First-principles data

Task: estimate the transition-state theory on optB88-vdW//r2SCAN+rVV10 (no better than guessing on published processes) result for the initial uptake of SnCl4 with no inhibitor on H-terminated Si(100)-(2×1) (one H per dimer atom) vs. a-SiO₂ (4.1 OH/nm²) (precursor partial pressure 10 Pa) (remark: r2SCAN+rVV10 missed its lab check on sticking probabilities; first steps on ideal surfaces, not a film's selectivity; one patch of a glass that a learned potential made; the slab has a lower form; this approach missed its lab check on selectivity; uptake on H-terminated Si is rough; uptake on SiO2 may be too low).
Answer: log10 of the uptake rate on H-terminated Si over that on SiO2 (400 °C) -3.9 and log10 of the uptake rate on H-terminated Si over that on SiO2 (550 °C) -2.9